Calculated properties

BaIrBi3 (Pmn21) by r2SCAN+rVV10 → field gradient Vzz (Ir) -8.55 ×10²¹ V/m², field gradient's asymmetry (Ir) 0.83, quadrupole coupling size (Ir) 169 MHz, highest NQR line (Ir) 93.6 MHz
CuAu2F8 (P-1) by r2SCAN+U+rVV10 → field gradient Vzz (Au) -30.3 ×10²¹ V/m², field gradient's asymmetry (Au) 0.09
SrIrCuSi2 (I-4m2) by r2SCAN → field gradient Vzz (Ir) -13.7 ×10²¹ V/m², field gradient's asymmetry (Ir) 0.00
KHgPuSe3 (Cmcm) by r2SCAN+rVV10 → field gradient Vzz (Hg) -19.1 ×10²¹ V/m², field gradient's asymmetry (Hg) 0.40
IrGa5 (I4/mcm) by r2SCAN → field gradient Vzz (Ir) -3.89 ×10²¹ V/m², field gradient's asymmetry (Ir) 0.00, quadrupole coupling size (Ir) 76.7 MHz, highest NQR line (Ir) 38.3 MHz
HfRhPtAu (I-4m2) by r2SCAN → field gradient Vzz (Pt) 15.3 ×10²¹ V/m², field gradient's asymmetry (Pt) 0.00, field gradient Vzz (Au) -20.9 ×10²¹ V/m², field gradient's asymmetry (Au) 0.00, quadrupole coupling size (Au) 276 MHz, highest NQR line (Au) 138 MHz
LaPd4Pt2 (I4/mmm) by r2SCAN → field gradient Vzz (La) 1.37 ×10²¹ V/m², quadrupole coupling size (La) 6.84 MHz, highest NQR line (La) 1.46 MHz
Sc3AuAl3Sn2 (P-62m) by r2SCAN → field gradient Vzz (Au) -8.54 ×10²¹ V/m², field gradient's asymmetry (Au) 0.00
WRhPdPt (P4mm) by r2SCAN → field gradient Vzz (W) 3.33 ×10²¹ V/m²
CoPdAu (P4/nmm) by r2SCAN → field gradient Vzz (Co) 0.89 ×10²¹ V/m², quadrupole coupling size (Co) 9.05 MHz, highest NQR line (Co) 1.94 MHz, field gradient Vzz (Au) 0.82 ×10²¹ V/m², field gradient's asymmetry (Au) 0.00
La2AuAs (Cmcm) by r2SCAN+rVV10 → field gradient Vzz (Au) -29.4 ×10²¹ V/m², field gradient's asymmetry (Au) 0.70, quadrupole coupling size (Au) 389 MHz, highest NQR line (Au) 210 MHz
CaLaC (C2/m) by r2SCAN → field gradient Vzz (Ca) -0.28 ×10²¹ V/m², field gradient's asymmetry (Ca) 0.04, quadrupole coupling size (Ca) 0.280 MHz, highest NQR line (Ca) 0.060 MHz, field gradient Vzz (La) -12.1 ×10²¹ V/m², field gradient's asymmetry (La) 0.27
Zr4Os2N (Fd-3m) by r2SCAN → field gradient Vzz (Os) -3.05 ×10²¹ V/m², field gradient's asymmetry (Os) 0.00, quadrupole coupling size (Os) 63.4 MHz, highest NQR line (Os) 31.7 MHz
TaNbIr2 (P4/mmm) by r2SCAN → field gradient Vzz (Ta) -0.71 ×10²¹ V/m², quadrupole coupling size (Ta) 54.6 MHz, highest NQR line (Ta) 11.7 MHz, field gradient Vzz (Nb) 0.29 ×10²¹ V/m²
SmAuAs2 (Cmce) by r2SCAN → field gradient Vzz (Au) 4.73 ×10²¹ V/m², field gradient's asymmetry (Au) 0.28, quadrupole coupling size (Au) 62.5 MHz, highest NQR line (Au) 31.7 MHz
MgPd6Au2 (C2/m) by r2SCAN → field gradient Vzz (Au) -6.07 ×10²¹ V/m², field gradient's asymmetry (Au) 0.04